First-principles data

(0001)-oriented wurtzite-type Al0.67Sc0.33N between N-terminated WN(0001) electrodes at zero bias, 8 cation planes thick, ordered alloy with zigzag chains of the rarer cation, NiAs-type WN strained to fit the film, abrupt single-domain model by PBEsol with a finer k-mesh on r2SCAN+rVV10 geometries (remark: the same calculation in r2SCAN+rVV10 missed its lab check; an electrode reconstructed; a band edge is near the Fermi level in r2SCAN+rVV10, so carriers may spill into the film; includes any change in the interface's bonding) -> change in the electron barrier on polarization switching (pointing away from the electrode minus toward it) -0.36 eV
short-circuited Ta(001)/Hf0.5Zr0.5O2(001)/Ta(001) capacitor with the film in the ferroelectric Pca2_1 phase, 8 cation planes thick, ordered alloy, bcc Ta strained to fit the film, abrupt single-domain model, polarization counted from cubic fluorite by RPBE on r2SCAN+rVV10 geometries (remark: the same calculation in r2SCAN+rVV10 missed its lab check; includes any change in the interface's bonding) -> change in the electron barrier on polarization switching (pointing away from the electrode minus toward it) 0.30 eV
RhAl(110)/FE-HfO2(001) (Pca2_1)/RhAl(110) junction at zero bias (short circuit), 8 cation planes thick, CsCl-type RhAl strained to fit the film, abrupt single-domain model, polarization counted from cubic fluorite by r2SCAN+rVV10 (remark: this method missed its lab check; includes any change in the interface's bonding) -> change in the electron barrier on polarization switching (pointing away from the electrode minus toward it) -0.38 eV, change in the electron barrier on polarization switching (pointing away from the electrode minus toward it, scaled to a thick film) -0.34 eV, effective screening length -0.028 Å
Pt(111)/w-Al0.67Sc0.33N(0001)/Pt(111) capacitor in short circuit, 8 cation planes thick, ordered alloy with zigzag chains of the rarer cation, fcc Pt strained to fit the film, single domain, with 1 N added for each outermost cation at its top interface, at the bottom electrode by PBEsol with a finer k-mesh on r2SCAN+rVV10 geometries (remark: the same calculation in r2SCAN+rVV10 missed its lab check; an interface reacted; includes any change in the interface's bonding) -> change in the electron barrier on polarization switching (pointing away from the electrode minus toward it) -0.34 eV
polar Pca2_1 Hf0.5Zr0.5O2(001) slab between the (110) faces of two tungsten electrodes shorted together, 6 cation planes thick, ordered alloy, bcc W strained to fit the film, abrupt single-domain model, polarization counted from cubic fluorite by TASK on r2SCAN+rVV10 geometries (remark: the same calculation in r2SCAN+rVV10 missed its lab check; the film is so thin that its interfaces distort its middle; includes any change in the interface's bonding) -> change in the electron barrier on polarization switching (pointing away from the electrode minus toward it) -0.29 eV
polar Pca2_1 Hf0.5Zr0.5O2(111) slab between the (0001) faces of two ruthenium electrodes shorted together, 6 cation planes thick, ordered alloy, hcp Ru strained to fit the film, abrupt single-domain model, polarization counted from cubic fluorite, with 1 O added for each outermost cation at its top interface, at the top electrode by LDA on r2SCAN+rVV10 geometries (remark: the same calculation in r2SCAN+rVV10 missed its lab check; includes any change in the interface's bonding) -> change in the electron barrier on polarization switching (pointing away from the electrode minus toward it) -0.02 eV
Al(111)/w-Al0.67Sc0.33N(0001)/Al(111) capacitor in short circuit, 8 cation planes thick, ordered alloy with zigzag chains of the rarer cation, fcc Al strained to fit the film, abrupt single-domain model, with 1 N added for each outermost cation at its top interface, at the top electrode by PBEsol with a finer k-mesh on r2SCAN+rVV10 geometries (remark: the same calculation in r2SCAN+rVV10 missed its lab check; an electrode reconstructed; a band edge is near the Fermi level in r2SCAN+rVV10, so carriers may spill into the film; includes any change in the interface's bonding) -> change in the electron barrier on polarization switching (pointing away from the electrode minus toward it) 1.32 eV
polar Pca2_1 Hf0.5Zr0.5O2(001) slab between the (110) faces of two molybdenum electrodes shorted together, 8 cation planes thick, ordered alloy, bcc Mo strained to fit the film, abrupt single-domain model, polarization counted from cubic fluorite, with 1/6 O removed for each outermost cation at its top interface, at the bottom electrode by RPBE on r2SCAN+rVV10 geometries (remark: the same calculation in r2SCAN+rVV10 missed its lab check; includes any change in the interface's bonding) -> change in the electron barrier on polarization switching (pointing away from the electrode minus toward it) 0.21 eV
ferroelectric t-BaTiO3(001) (P4mm) between (001)-oriented platinum plates with no voltage across them, 21 cation planes thick, ending in BaO, fcc Pt strained to fit the film, abrupt single-domain model by RPBE on r2SCAN+rVV10 geometries (remark: the same calculation in r2SCAN+rVV10 missed its lab check; includes any change in the interface's bonding) -> change in the electron barrier on polarization switching (pointing away from the electrode minus toward it) -0.40 eV
Ir(111)/w-AlN(0001)/Ir(111) capacitor in short circuit, 8 cation planes thick, fcc Ir strained to fit the film, abrupt single-domain model by LDA on r2SCAN+rVV10 geometries (remark: the same calculation in r2SCAN+rVV10 missed its lab check; includes any change in the interface's bonding) -> change in the electron barrier on polarization switching (pointing away from the electrode minus toward it) -0.18 eV
shorted SrRuO3(001)/PbTiO3(001)/SrRuO3(001) MFM stack (tetragonal P4mm ferroelectric, SrO electrode termination), 17 cation planes thick, ending in TiO2, cubic perovskite SrRuO3 strained to fit the film, abrupt single-domain model by PBEsol with a finer k-mesh on r2SCAN+rVV10 geometries (remark: the same calculation in r2SCAN+rVV10 missed its lab check; sensitive to spin; carriers spilled into the film in r2SCAN+rVV10, so barriers and fields reflect a pinned band edge, not the interface; includes any change in the interface's bonding) -> change in the electron barrier on polarization switching (pointing away from the electrode minus toward it) 1.23 eV
zero-bias junction of FE Hf0.5Zr0.5O2(001) (Pca2_1) with Ti-terminated TiN(111) on both sides, 8 cation planes thick, ordered alloy, rock-salt TiN strained to fit the film, abrupt single-domain model, polarization counted from cubic fluorite, with 1/2 O removed for each outermost cation at its top interface, at the bottom electrode by PBEsol on r2SCAN+rVV10 geometries (remark: the same calculation in r2SCAN+rVV10 missed its lab check; includes any change in the interface's bonding) -> change in the electron barrier on polarization switching (pointing away from the electrode minus toward it) 0.27 eV
ferroelectric t-PbTiO3(001) (P4mm) between (001)-oriented platinum plates with no voltage across them, 16 cation planes thick, ending in TiO2 below and PbO above, fcc Pt strained to fit the film, abrupt single-domain model, at the bottom electrode by PBEsol on r2SCAN+rVV10 geometries (remark: the same calculation in r2SCAN+rVV10 missed its lab check; a band edge is near the Fermi level in r2SCAN+rVV10, so carriers may spill into the film; includes any change in the interface's bonding) -> change in the electron barrier on polarization switching (pointing away from the electrode minus toward it) 0.84 eV
polar Pca2_1 HfO2(001) slab between the (110) faces of two molybdenum electrodes shorted together, 6 cation planes thick, bcc Mo strained to fit the film, abrupt single-domain model, polarization counted from cubic fluorite by TASK on r2SCAN+rVV10 geometries (remark: the same calculation in r2SCAN+rVV10 missed its lab check; the film is so thin that its interfaces distort its middle; includes any change in the interface's bonding) -> change in the electron barrier on polarization switching (pointing away from the electrode minus toward it) -0.22 eV
short-circuited W(111)/ZrO2(111)/W(111) capacitor with the film in the ferroelectric Pca2_1 phase, 6 cation planes thick, bcc W strained to fit the film, abrupt single-domain model, polarization counted from cubic fluorite by PBEsol with a finer k-mesh on r2SCAN+rVV10 geometries (remark: the same calculation in r2SCAN+rVV10 missed its lab check; the electrode is strained by up to 7.2%; includes any change in the interface's bonding) -> change in the electron barrier on polarization switching (pointing away from the electrode minus toward it) -0.15 eV
a shorted capacitor of polar (Pca21) HfO2 (001) between Mo-ended MoN(0001) electrodes, 8 cation planes thick, NiAs-type MoN strained to fit the film, abrupt single-domain model, polarization counted from cubic fluorite by LDA on r2SCAN+rVV10 geometries (remark: the same calculation in r2SCAN+rVV10 missed its lab check; the electrode is strained by up to 5.7%; includes any change in the interface's bonding) -> change in the electron barrier on polarization switching (pointing away from the electrode minus toward it) -0.42 eV
short-circuited NiAl/BaTiO3/NiAl (001) heterostructure with Ni-terminated NiAl and with BaTiO3 in the tetragonal P4mm phase, 17 cation planes thick, ending in TiO2, CsCl-type NiAl strained to fit the film, abrupt single-domain model by LDA on r2SCAN+rVV10 geometries (remark: the same calculation in r2SCAN+rVV10 missed its lab check; carriers spilled into the film in r2SCAN+rVV10, so barriers and fields reflect a pinned band edge, not the interface; includes any change in the interface's bonding) -> change in the electron barrier on polarization switching (pointing away from the electrode minus toward it) 0.30 eV
short-circuited RuAl(001)/wz-Al0.67Sc0.33N(0001)/RuAl(001) heterostructure with each electrode terminated by its Ru plane, 8 cation planes thick, ordered alloy with zigzag chains of the rarer cation, CsCl-type RuAl strained to fit the film, abrupt single-domain model by spin-polarized r2SCAN+rVV10 on geometries relaxed without spin (remark: the same calculation in r2SCAN+rVV10 missed its lab check; the electrode is strained by up to 5.5%; includes any change in the interface's bonding) -> change in the electron barrier on polarization switching (pointing away from the electrode minus toward it) 0.65 eV
zero-bias junction of FE Hf0.5Zr0.5O2(001) (Pca2_1) with Ti-terminated TiC(111) on both sides, 8 cation planes thick, ordered alloy, rock-salt TiC strained to fit the film, abrupt single-domain model, polarization counted from cubic fluorite by LDA on r2SCAN+rVV10 geometries (remark: the same calculation in r2SCAN+rVV10 missed its lab check; includes any change in the interface's bonding) -> change in the electron barrier on polarization switching (pointing away from the electrode minus toward it) 0.18 eV
short-circuited WSi2(110)/wurtzite GaN(0001)/WSi2(110) capacitor, 8 cation planes thick, tetragonal WSi2 strained to fit the film, abrupt single-domain model by LDA on r2SCAN+rVV10 geometries (remark: the same calculation in r2SCAN+rVV10 missed its lab check; the electrode is strained by up to 6.1%; an electrode reconstructed; includes any change in the interface's bonding) -> change in the electron barrier on polarization switching (pointing away from the electrode minus toward it) -0.84 eV
wurtzite-structured Al0.67Sc0.33N(0001) thin film with zirconium (0001) top and bottom electrodes shorted together, 8 cation planes thick, ordered alloy with zigzag chains of the rarer cation, hcp Zr strained to fit the film, single domain by r2SCAN+rVV10 (remark: this method missed its lab check; an interface reacted; includes any change in the interface's bonding) -> change in the electron barrier on polarization switching (pointing away from the electrode minus toward it) -0.03 eV, change in the electron barrier on polarization switching (pointing away from the electrode minus toward it, scaled to a thick film) -0.03 eV, effective screening length -0.001 Å
short-circuited TiN(111)/wz-Zn0.67Mg0.33O(0001)/TiN(111) heterostructure with each electrode terminated by its Ti plane, 8 cation planes thick, ordered alloy with zigzag chains of the rarer cation, rock-salt TiN strained to fit the film, single domain by RPBE on r2SCAN+rVV10 geometries (remark: the same calculation in r2SCAN+rVV10 missed its lab check; the electrode is strained by up to 6.1%; an interface reacted; carriers spilled into the film in r2SCAN+rVV10, so barriers and fields reflect a pinned band edge, not the interface; includes any change in the interface's bonding) -> change in the electron barrier on polarization switching (pointing away from the electrode minus toward it) -1.40 eV
a shorted capacitor of wurtzite Zn0.67Mg0.33O (0001) between Al(111) electrodes, 8 cation planes thick, ordered alloy with zigzag chains of the rarer cation, fcc Al strained to fit the film, single domain by PBEsol with a finer k-mesh on r2SCAN+rVV10 geometries (remark: the same calculation in r2SCAN+rVV10 missed its lab check; an electrode reconstructed; an interface reacted; carriers spilled into the film in r2SCAN+rVV10, so barriers and fields reflect a pinned band edge, not the interface; includes any change in the interface's bonding) -> change in the electron barrier on polarization switching (pointing away from the electrode minus toward it) 0.01 eV
ferroelectric t-PbZr0.5Ti0.5O3(001) (P4mm) between (001)-oriented platinum plates with no voltage across them, 17 cation planes thick, ending in PbO, ordered alloy, fcc Pt strained to fit the film, abrupt single-domain model by PBEsol with a finer k-mesh on r2SCAN+rVV10 geometries (remark: the same calculation in r2SCAN+rVV10 missed its lab check; includes any change in the interface's bonding) -> change in the electron barrier on polarization switching (pointing away from the electrode minus toward it) 0.41 eV